Calculated properties

With TPSSh, we obtain for Sc substituting for Fe in LiLa2FeO6 (R-3) (1 in 4) (remark: not the ground state; doubtful: the run may have ended in a false, metastable or unconverged electronic or spin state) a theoretical largest energy gap near the Fermi level of 1.047 eV, a net spin magnetization integrated over the cell of 11 μ_B and a maximum atom-resolved spin moment of 2.478 μ_B.

Calculations on the (010) surface of NbCoP (Pnma) (3.6 Å film) with r²SCAN+rVV10 yield a surface energy σ of 2.8 J m-2.

Calculations on trigonal In₇Sn₂ (#162) with PBEsol (remark: doubtful) yield a density of electronic states g(E) within roughly 0.4 eV on either side of the Fermi level of 0.468 states/eV per atom.

With rSCAN, we obtain for hexagonal GeNiPd (#189) a density of electronic states g(E) within roughly 0.4 eV on either side of the Fermi level of 0.410 states/eV per atom.

Calculations on neutral O in an interstitial position (Oᵢ) in trigonal AgCsF₆Zr (#149) (27-atom cell) with r2SCAN yield a net spin magnetization integrated over the cell of 2 μ_B and a maximum atom-resolved spin moment of 1.024 μ_B.

Calculations on a neutral Gd vacancy (site 3 of 4) in Ba3Gd4O9 (R3) (32-atom cell, from the pure elements) with PBEsol yield a defect formation energy of 11.3 eV.

Calculations on the (100) tetragonal ordered In₀.₄Ga₀.₄Al₀.₂Sb surface (#119) (6.7 Å film) with r²SCAN+D3(BJ) (remark: doubtful: it includes the strain energy of another functional's geometry) yield a surface energy σ of 0.7 J m-2.

Calculations on monoclinic CaO₆Sr₅ (#12) with PBEsol (remark: doubtful) yield a m_e* of 0.51 m_e.

Calculations on orthorhombic In₅P₃S₃ (#25) with sX-LDA yield a median energy of optical excitations of 5.047 eV.

With r2SCAN, we obtain for As substituting for Ge in a sheet of GeSbTe3 (25% As) a vertical distance between the top and bottom atoms of 7.279 Å, a ⟨d_NN⟩ (dopant site, 3-fold coordination) of 2.756 Å and a per-atom area change ΔA/A_0 of 0.508 %.

Calculations on HfTaSeTe3 (Pm) with rev-vdW-DF2 yield a theoretical energy gap of 0.0 eV.

With SG4, we obtain for a Ta-for-Sr substitution (TaSr) in trigonal As₂Cu₂LaSr (#164) (1 in 4) (remark: doubtful: it includes the strain energy of another functional's geometry) a substitution energy E_sub of 4.2 eV.

Calculations on the (101̄0) hexagonal RuTi₅ surface (#194) (4.7 Å film) with PBEsol yield a theoretical energy gap of 0.0 eV.

Calculations on neutral O in an interstitial position (Oᵢ) in tetragonal N₃Zr₄ (#139) (35-atom cell) with HSE06 yield a density of electronic states g(E) within roughly 0.4 eV on either side of the Fermi level of 0.347 states/eV per atom.

Calculations on N substituting for O (10-fold site) in SrUO4 (R-3m) (1 in 16) with PBEsol yield a lattice constant a of 3.895 Å, a cell length c of 18.55 Å, a ⟨d_NN⟩ (dopant site, 10-fold coordination) of 2.499 Å and a volumetric strain based on volume per atom of 0.648 %.

Calculations on tetragonal Br₂Cl₄Cs₂Ru (#139) with r2SCAN yield an atomic volume of 32 Å^3/atom.

Calculations on the (001) orthorhombic MgPtSc surface (#62) (4.1 Å film) with HSE06 (remark: doubtful) yield a density of electronic states g(E) within roughly 0.2 eV on either side of the Fermi level of 0.474 states/eV per atom.

With HSE06, we obtain for L12 Ni₃Sn (#221) a density of electronic states g(E) within roughly 0.4 eV on either side of the Fermi level of 0.523 states/eV per atom.

Calculations on the (100) tetragonal FeGeRh₂ surface (#139) (4.0 Å film) with PBEsol yield a net spin moment of 1.0 μB/atom.

Calculations on monoclinic Ag₂S₅Sr₂U (#12) with PBEsol yield a heat of formation of -1.3 eV per atom.

With SCAN+rVV10, we obtain for a W-for-Ti substitution (WTi) in rhombohedral N₇Ti₂Zr₅ (#166) (25% W) a density of electronic states g(E) within roughly 0.4 eV on either side of the Fermi level of 0.360 states/eV per atom.

With PET-OMat-S (machine-learned potential), we obtain for monoclinic Au₂K₂Te₄Th (#12) a B_0 of 16 GPa.

Calculations on a neutral Te vacancy (site 2 of 4) in Sb6S2Te7 (P-1) (30-atom cell) with HSE06+D3(BJ) yield a theoretical largest energy gap near the Fermi level of 0.574 eV and a theoretical HOMO-LUMO energy gap ΔE_HL of 0.574 eV.

Calculations on trigonal AlCNSi (#156) with M06-SX yield a theoretical largest energy gap near the Fermi level of 4.529 eV and a theoretical HOMO-LUMO energy gap ΔE_HL of 4.529 eV.